Simulation summary

## w-aluminium nitride, substitutional S on the N site paired with substitutional Ti on the Al site (S_N–Ti_Al), charge 0, spin 1, about C3v symmetry, nucleus: Al with 4 N at 1.86 to 1.94 Å, 2.72 Å from the atom with the most spin, mean of 3 alike
r²SCAN on HSE06 geometries results
²⁷Al C_Q: 2.62 MHz
Voronoi spin population of the atom: 0.029 electrons

## alpha-aluminium oxide, substitutional Cl on the O site paired with substitutional Ge on the Al site (Cl_O–Ge_Al), charge -1, spin 1/2, about C1 symmetry, nucleus: Al with 6 O at 1.87 to 2.06 Å, 2.82 Å from the atom with the most spin
PBEsol on HSE06 geometries results
²⁷Al C_Q: 2.78 MHz
Voronoi spin population of the atom: 0.064 electrons